Computed values

Within HSE06+D3(BJ)-ATM, Al2Ga3InN6 in P3m1, trigonal is found to have a computed smallest direct gap of 2.297 eV.